First-principles data

TaAu3 in Pmmn
functional: DFT-PBEsol
Debye temperature from elastic constants: 247.9 K

Ni2Co3Pd2 in C2/m
functional: DFT-PBEsol
formation energy: 0.06 eV per atom

NbWMoS6 in P3m1
functional: r2SCAN+D3(BJ)
lattice parameter a: 3.224 Å
unit cell dimension c: 18.24 Å
mass density: 5.714 g/cm^3
avg. NN distance r_NN: 2.425 Å
shortest S nearest-neighbour distance: 2.412 Å
distance from sulfur to the furthest atom in its first coordination sphere: 2.447 Å

Cs2Li2HfS4 in C222
functional: DFT-PBEsol
cell volume per atom: 27.8 A^3/atom